DFT results

CpH adsorbed on Mo(110) by rev-vdW-DF2 -> minimum bond length from adsorbed-species carbon to surface molybdenum 2.24 Å, r_max(C–C), adsorbate-internal bonds 1.52 Å
reactant complex of the gas-phase protolysis CuCl + HN(CH3)2 → Cu(N(CH3)2) + HCl, in the singlet electronic state by PW6B95-D3(BJ)//ωB97X-D3(BJ) (remark: not checked against measurements) -> ΔH(298 K) relative to separated reactants -163.3 kJ/mol
amorphous In-Zn mixed oxide with a molar In-to-Zn ratio of 1:1, O atom (bonded to 3 In and 1 Zn; 3.51 Å from the defect) at interstitial H (charge -1; as a hydroxyl; nearest metals Zn at 2.3 Å, In at 2.5 Å, In at 2.6 Å, In at 2.8 Å and In at 2.8 Å) by LAK on r2SCAN geometries (remark: such values missed their lab check; a learned potential made the glass; metals trap two of the electrons, and in HSE06 such forms are almost never as stable as charge +1; includes a lasting rearrangement of the glass) -> ¹⁷O quadrupolar coupling constant C_Q 1.92 MHz
elementary step AlH2Cl* + * → AlHCl* + H* on Ru(0001) by RPBE//rev-vdW-DF2 -> activation energy from the adsorbed reactant 0.07 eV, transition-state energy referenced to the vapor-phase reactant -2.87 eV
amorphous In-Ga-Zn oxide (In:Ga:Zn = 3:1:2), O atom (bonded to 3 In and 1 Zn at 2.12 to 2.24 Å), defect-free, quenched sample 7 by r2SCAN with semicore states (remark: such values missed their lab check; a learned potential made the glass) -> ¹⁷O quadrupolar coupling constant C_Q -2.99 MHz
amorphous SiO2 with 4.1 OH per nm², N atom (in C4H13N2Si; bonded to 2 C and Si; accepting an H bond from O) of the adsorbed product of the step O-H* + SiH(NMe2)3 → O-SiH(NMe2)2* + HNMe2, coverage 0.69 per nm² by r2SCAN on r2SCAN+rVV10 geometries (remark: one small patch, and a learned potential made the glass; the surface is metastable, as it has a lower form; the product may have lower forms) -> ground-state Bader charge of N -1.49 e, final-state Bader charge of N, including the core-hole charge -1.32 e, adsorbate Bader electron gain in the core-hole state (overstates charge transfer) 0.13
gaseous AlMe(NH2), name: amido(methyl)aluminium by ωB97X-D3(BJ) -> Al-C internuclear distance 1.971 Å, Al-N internuclear distance 1.781 Å, bond angle ∠(C–Al–N) 117 °
amorphous Ga-Zn mixed oxide with a molar Ga-to-Zn ratio of 2:1, O atom (bonded to 3 Ga; 2.84 Å from the defect) at an O vacancy holding two H (charge +2; as one H on metal and a hydroxyl; the missing O was bonded to 3 Ga; nearest metals Ga at 1.6 Å, Ga at 2.0 Å, Ga at 2.7 Å, Ga at 3.4 Å and Ga at 3.4 Å) by r²SCAN (remark: not checked against measurements; a learned potential made the glass; includes a lasting rearrangement of the glass; without the cell's charged background, about 0.2 eV higher per unit of positive charge; with the core hole its sign may differ) -> O 1s binding energy shift without final-state effects, relative to the O average in the defect-free film -0.01 eV, initial-state O 1s core-level binding energy shift relative to the same atom in the defect-free structure 0.07 eV
Pca2_1 Hf0.5Zr0.5O2 (101) slab in vacuum (8 cation layers), polar axis c, Hf and Zr in alternate planes, in-plane lattice relaxed, with areas as cut, with 1 × (OH⁻ added on the positive face and H⁺ added on the negative face) per 37 Å² cell by r2SCAN+rVV10 (remark: not checked against measurements) -> average bond length d_avg in cation layer 7 counted from the face on the positive side of the polarization 2.123 Å, average bond length d_avg in cation layer 8 counted from the face on the positive side of the polarization 2.069 Å
additional O atom in a-Al60Ti40, in one cell, at the highest saddle of the easiest endless path, with nearby atoms Al 1.83, Al 1.86, Ti 1.96, Ti 2.47 Å away, without zero-point energy by PBEsol on rescaled r2SCAN geometries (remark: not checked against measurements; for H in metallic glasses such barriers are mostly above the measured ones; a learned potential made the glass) -> activation energy of permeability (per atom, from triplet-state O2 gas) -3.17 eV, activation energy of the diffusion coefficient 1.60 eV
CCCCC adsorbed on Si-terminated NbSi2(10-12) by RPBE//rev-vdW-DF2 (remark: the same calculation in rev-vdW-DF2 missed its lab check) -> formation energy referenced to gas-phase CH4 and H2 9.35 eV
the gas-phase dissociation IrFCl2⁺ → IrFCl + Cl⁺ by ωB97M-V//ωB97X-D3(BJ) (remark: not checked against measurements; a ground state's spin is unsure) -> reaction energy for dissociation at 0 K 5.47 eV